Simulation summary

formula, symmetry, system, functional, remark, result
Ba1 Ga1 Pt1, P6_3/mmc, -, DFT (PBEsol), doubtful, DOS within ~0.2 eV of EF 0.652 states/eV per atom
Pt1 Ru4 Ti1, F-43m, -, SCAN+rVV10, -, DOS within ~0.2 eV of EF 1.524 states/eV per atom
Co1 Cu1 Sn8, C222, fixed CuPtSn8 cell, DFT (PBEsol), -, DOS within ~0.2 eV of EF 0.400 states/eV per atom
C2 Mo1 N2 Ti3, Cmmm, -, optB88-vdW, -, DOS within ~0.2 eV of EF 0.355 states/eV per atom
CaMgScWO6, Cm, -, MS-B86bl, -, DOS within ~0.2 eV of EF 0.475 states/eV per atom
Ag2 Au1 Mn1 S4, I-42m, +0.5% biaxial strain parallel to (001), SCAN+rVV10, -, DOS within ~0.2 eV of EF 0.485 states/eV per atom; spin polarization near the Fermi level 50.06 %; largest on-site spin moment 3.161 μB
LaScGa4, P6/mmm, -, HSE12+SOC, -, DOS within ~0.2 eV of EF 0.423 states/eV per atom
Ru4 Ta2 W3, P-3m1, -, DFT (PBEsol), doubtful, DOS within ~0.2 eV of EF 1.137 states/eV per atom